Calculated properties

Q: What does r2SCAN+rVV10 give for an N atom (bonded to 2 C and Hf; one of 2 alike) of intact adsorbed HfCp(NMe2)3 on hydroxylated wurtzite ZnO(0001), with 5.6 bridging OH per nm² (coverage 0.92 per nm²) (remark: the slab has an unscreened polarization field; partly dissociated, with a bond stretched by over 18%; a bond of the surface opens)?
A: The smallest bond length d(N–C) is 1.44 Å, the largest bond length d(N–C) is 1.45 Å, the bonded N–Hf distance is 2.07 Å and the height relative to the topmost heavy atom of the surface before adsorption is 3.4 Å.